DFT results

DFT-HSE06 gives TiMo2Se3Te3 in #8 (cell parameters taken from Hf2TiSe3Te3) a D(E) averaged from about 0.2 eV below to about 0.2 eV above E_F of 0.261 states/eV per atom.
HSE03 gives Bi2Mg4N in #139 a D(E) averaged from about 0.2 eV below to about 0.2 eV above E_F of 0.288 states/eV per atom.
DFT-HSE06 gives Ag2Zn5V in #139 a D(E) averaged from about 0.2 eV below to about 0.2 eV above E_F of 0.285 states/eV per atom, a spin polarisation near the Fermi level of -43.53 % and a largest atomic spin magnetic moment of 1.832 Bohr magnetons.
WC gives BaZnCu2P2 in P-3m1 a D(E) averaged from about 0.2 eV below to about 0.2 eV above E_F of 0.136 states/eV per atom.
DFT-PBEsol gives W6TaNb2 in #12 a D(E) averaged from about 0.2 eV below to about 0.2 eV above E_F of 0.418 states/eV per atom, a Voigt–Reuss–Hill shear modulus of 119.3 GPa, an isotropic Young's modulus in the Voigt–Reuss–Hill (VRH) scheme of 313.0 GPa, a ν_VRH of 0.312, a polycrystalline longitudinal sound velocity of 5.106 km/s and a speed of sound (shear waves, polycrystal) of 2.669 km/s.
DFT-HSE06 gives Pt3Fe4Mn in #25 (remark: not the ground state; doubtful: the cell isn't fully relaxed) a D(E) averaged from about 0.2 eV below to about 0.2 eV above E_F of 0.266 states/eV per atom, a spin polarisation near the Fermi level of -16.54 % and a largest atomic spin magnetic moment of 4.098 Bohr magnetons.
HSEsol predicts that MoV3C4 in #123 (cell parameters taken from V3CrC4) has a D(E) averaged from about 0.2 eV below to about 0.2 eV above E_F of 0.381 states/eV per atom, a Voigt–Reuss–Hill shear modulus of 306.2 GPa, an isotropic Young's modulus in the Voigt–Reuss–Hill (VRH) scheme of 757.1 GPa, an elastic stiffness coefficient c11 of 882.3 GPa, an elastic stiffness coefficient c12 of 365.2 GPa and an elastic stiffness coefficient c13 of 195.9 GPa.
DFT-PBEsol gives Pt5ScAs in #123 a D(E) averaged from about 0.2 eV below to about 0.2 eV above E_F of 0.228 states/eV per atom, a Voigt–Reuss–Hill shear modulus of 81.36 GPa, an isotropic Young's modulus in the Voigt–Reuss–Hill (VRH) scheme of 216.8 GPa, an elastic stiffness coefficient c11 of 308.2 GPa, an elastic stiffness coefficient c12 of 177.5 GPa and an elastic stiffness coefficient c13 of 168.2 GPa.
DFT (LDA) gives SrLiSn in P-6m2 a D(E) averaged from about 0.2 eV below to about 0.2 eV above E_F of 0.241 states/eV per atom.
DFT-r2SCAN predicts that MgZnSn in P63/mmc has a D(E) averaged from about 0.2 eV below to about 0.2 eV above E_F of 0.316 states/eV per atom.
WC predicts that rock salt lanthanum monosulphide in #225 has a D(E) averaged from about 0.2 eV below to about 0.2 eV above E_F of 0.556 states/eV per atom, an average Fermi velocity of 7.113 10⁵ m/s, a Voigt–Reuss–Hill shear modulus of 42.75 GPa, an isotropic Young's modulus in the Voigt–Reuss–Hill (VRH) scheme of 110.8 GPa, an elastic stiffness coefficient c11 of 221.2 GPa and an elastic stiffness coefficient c12 of 25.38 GPa.
r²SCAN-L gives GaB3N3P in #44 (remark: doubtful) a D(E) averaged from about 0.2 eV below to about 0.2 eV above E_F of 0.295 states/eV per atom.
DFT (LDA) predicts that HfTiAg in I4mm has a D(E) averaged from about 0.2 eV below to about 0.2 eV above E_F of 0.546 states/eV per atom and an average Fermi velocity of 3.832 10⁵ m/s.
DFT-PBEsol predicts that Ga2Ni3IrCo2 in #115 (+1.5% equibiaxial strain in (001), other strain components zero) has a D(E) averaged from about 0.2 eV below to about 0.2 eV above E_F of 0.909 states/eV per atom, a spin polarisation near the Fermi level of -50.85 %, a largest atomic spin magnetic moment of 1.521 Bohr magnetons, an elastic strain energy of 7.417 meV atom⁻¹ and an average in-plane normal stress (+ tensile, − compressive) of 6.370 GPa.
DFT (LDA) predicts that RhNiHf2 in #123 has a D(E) averaged from about 0.2 eV below to about 0.2 eV above E_F of 0.919 states/eV per atom.
HISS gives Nb5Te2 in #139 a D(E) averaged from about 0.2 eV below to about 0.2 eV above E_F of 0.565 states/eV per atom.
DFT-r2SCAN predicts that Co8Hf in #139 has a D(E) averaged from about 0.2 eV below to about 0.2 eV above E_F of 0.770 states/eV per atom, a spin polarisation near the Fermi level of -72.24 % and a largest atomic spin magnetic moment of 1.781 Bohr magnetons.
DFT (LDA) gives LaCoO3 in R-3c (+1% biaxial strain in the (0001) plane) a D(E) averaged from about 0.2 eV below to about 0.2 eV above E_F of 0.657 states/eV per atom.
DFT-HSE06 gives GaMo2C in #187 (remark: doubtful: differences from other cells or methods may come from unequal k-meshes, smearings or other settings) a D(E) averaged from about 0.2 eV below to about 0.2 eV above E_F of 0.352 states/eV per atom.
LAK predicts that Sn2TiZrSe2 in #99 has a D(E) averaged from about 0.2 eV below to about 0.2 eV above E_F of 0.357 states/eV per atom.
LDA+U predicts that Na2Zn2GeSn in #187 (remark: doubtful) has a D(E) averaged from about 0.2 eV below to about 0.2 eV above E_F of 0.343 states/eV per atom.
DFT-r2SCAN gives NiCe in #63 (+1% uniaxial deformation along [010]) a D(E) averaged from about 0.2 eV below to about 0.2 eV above E_F of 2.035 states/eV per atom and an average Fermi velocity of 1.619 10⁵ m/s.
rev-vdW-DF2 predicts that OsKOCl4 in #12 (+0.8% uniaxial deformation along [010]) has a D(E) averaged from about 0.2 eV below to about 0.2 eV above E_F of 0.655 states/eV per atom, a spin polarisation near the Fermi level of -49.65 %, a largest atomic spin magnetic moment of 0.550 Bohr magnetons, an elastic strain energy of 0.908 meV atom⁻¹ and a uniaxial stress σ (positive in tension) of 1.771 GPa.
optB86b-vdW gives Pd6CoCr in #123 (remark: not the ground state) a D(E) averaged from about 0.2 eV below to about 0.2 eV above E_F of 1.778 states/eV per atom, a spin polarisation near the Fermi level of -6.91 % and a largest atomic spin magnetic moment of 2.831 Bohr magnetons.
SOGGA11 predicts that Heusler SnCuNi2 (+3% uniaxial deformation along [110], cell otherwise fixed) has a D(E) averaged from about 0.2 eV below to about 0.2 eV above E_F of 0.673 states/eV per atom, an average Fermi velocity of 5.136 10⁵ m/s, an elastic strain energy of 6.564 meV atom⁻¹ and a uniaxial stress σ (positive in tension) of 5.581 GPa.
DFT (LDA) gives PtRh2Sc3 in #123 (remark: doubtful) a D(E) averaged from about 0.2 eV below to about 0.2 eV above E_F of 0.488 states/eV per atom.
DFT-r2SCAN gives NbV4Co5 in P4/mmm a D(E) averaged from about 0.2 eV below to about 0.2 eV above E_F of 1.143 states/eV per atom.
rev-vdW-DF2 predicts that VNbI6 in #162 (+1.5% uniaxial deformation along [11-20], cell otherwise fixed) has a D(E) averaged from about 0.2 eV below to about 0.2 eV above E_F of 0.913 states/eV per atom, a spin polarisation near the Fermi level of 5.95 %, a largest atomic spin magnetic moment of 2.169 Bohr magnetons, an elastic strain energy of 0.524 meV atom⁻¹ and a uniaxial stress σ (positive in tension) of 0.343 GPa.
r²SCAN+SOC predicts that AlPt2Hf in #225 has a D(E) averaged from about 0.2 eV below to about 0.2 eV above E_F of 0.502 states/eV per atom and an average Fermi velocity of 6.504 10⁵ m/s.
DFT (LDA) predicts that WFeSr2Se6 in #225 has a D(E) averaged from about 0.2 eV below to about 0.2 eV above E_F of 0.819 states/eV per atom, a spin polarisation near the Fermi level of -9.77 % and a largest atomic spin magnetic moment of 2.765 Bohr magnetons.
MN12-SX predicts that MnCrV4 in #123 (+2.4% equibiaxial strain in (100)) has a D(E) averaged from about 0.2 eV below to about 0.2 eV above E_F of 0.531 states/eV per atom.
r²SCAN+rVV10 gives Sn4PdPtBa2 in #38 a D(E) averaged from about 0.2 eV below to about 0.2 eV above E_F of 0.354 states/eV per atom.